First-principles data

Calculations on an O atom (bonded to 2 In and 1 Ga; to 2 In, 1 Ga and 1 Zn without the defect; 2.63 Å from the defect) at an O vacancy (charge 0; the missing O was bonded to 2 Ga and 1 Zn; nearest metals In at 2.1 Å, Zn at 2.1 Å, Ga at 2.2 Å, Ga at 2.9 Å and In at 3.2 Å) in InGaZnO₄ in the amorphous state with r²SCAN (remark: not checked against measurements; a learned potential made the glass; with the core hole its sign may differ) yield an initial-state O 1s binding-energy shift (relative to its element's mean in the defect-free film) of -0.26 eV and an initial-state O 1s binding-energy shift (relative to the same atom without the defect) of -0.56 eV.